At the rev-vdW-DF2 level, digallium pentatelluride in Cmc21 (remark: doubtful) shows a hole eff. mass (directional harmonic avg.) of 0.303 mₑ.

According to r²SCAN, Cs4Pd2Te3Se in Pm has a hole eff. mass (directional harmonic avg.) of 2.335 mₑ, a G_H of 7.23 GPa, a VRH-averaged elastic modulus E of 19.67 GPa, a Poisson's ratio (Voigt–Reuss–Hill average) of 0.360, a v_L (polycrystal) of 2.477 km s⁻¹ and an isotropic aggregate V_S of 1.157 km s⁻¹.

According to SCAN+rVV10, KNaC2 in Pnma has a hole eff. mass (directional harmonic avg.) of 1.987 mₑ.

At the r²SCAN level, LaScO2S in Cmcm shows a hole eff. mass (directional harmonic avg.) of 0.712 mₑ.

According to r²SCAN, ZnSnPSb in Cc has a hole eff. mass (directional harmonic avg.) of 0.101 mₑ.

According to r²SCAN, Cs3Rb2AuBiSb in R3m (remark: doubtful) has a hole eff. mass (directional harmonic avg.) of 1.027 mₑ.

At the HLE16 level, rock-salt aluminium nitride shows a hole eff. mass (directional harmonic avg.) of 0.618 mₑ.

At the r²SCAN-L level, MgGa2HfO6 in R3 (remark: doubtful) shows a hole eff. mass (directional harmonic avg.) of 2.384 mₑ.

According to r²SCAN, Cu3VSSe3 in R3m has a hole eff. mass (directional harmonic avg.) of 0.597 mₑ, a G_H of 24.83 GPa, a VRH-averaged elastic modulus E of 62.16 GPa, a C11 of 75.42 GPa, a C12 of 24.64 GPa and a C13 of 27.09 GPa.

At the BEEF-vdW level, AlGaSiO5 in Cmc21 shows a hole eff. mass (directional harmonic avg.) of 2.030 mₑ.

According to LDA (VWN), Mg2NH in Fd-3m (remark: doubtful) has a hole eff. mass (directional harmonic avg.) of 1.226 mₑ.

According to HSE06, BaSiTe3 in P-1 (remark: doubtful) has a hole eff. mass (directional harmonic avg.) of 1.014 mₑ.

At the r²SCAN level, Ba3Sc4O9 in R-3m shows a hole eff. mass (directional harmonic avg.) of 1.254 mₑ.

At the HSE06 level, Sr6Se2TeS3 in Cm shows a hole eff. mass (directional harmonic avg.) of 0.525 mₑ and a Sr3SeTe2–Sr3SeS2 mixing energy (P-3m1 endmembers as reference) of 22.52 meV/atom.

According to PBEsol, Bi2AlGaO6 in Pcc2 has a hole eff. mass (directional harmonic avg.) of 1.265 mₑ and a BiGaO3–BiAlO3 mixing energy (Pcca endmembers as reference) of 2.400 meV/atom.

According to HLE16, copper(II) niobate in P-1 (remark: not the ground state; doubtful) has a hole eff. mass (directional harmonic avg.) of 1.522 mₑ.

According to r²SCAN, In6AlGa3P10 in C2 has a hole eff. mass (directional harmonic avg.) of 0.221 mₑ and an In3Ga2P5–In3Al2P5 mixing energy (I-4m2 endmembers as reference) of 0.723 meV/atom.

According to TASK, SnGeN2 in Ima2 has a hole eff. mass (directional harmonic avg.) of 0.588 mₑ.

According to LDA, BaSrPbS4 in P21/m has a hole eff. mass (directional harmonic avg.) of 0.520 mₑ.

At the LDA (VWN) level, Hf3S4Se2 in P31m shows a hole eff. mass (directional harmonic avg.) of 0.302 mₑ.

According to PBEsol, In3GaSc2P6 in C222 has a hole eff. mass (directional harmonic avg.) of 0.538 mₑ and a median ħω of optical transitions of 3.492 eV.

At the LDA level, BaAl2Se2Te2 in Cccm shows a hole eff. mass (directional harmonic avg.) of 0.612 mₑ.

According to HLE16, Ga2TeSe in P63mc has a hole eff. mass (directional harmonic avg.) of 0.531 mₑ.

According to mTASK, PdTeO3 in P21/m has a hole eff. mass (directional harmonic avg.) of 1.573 mₑ.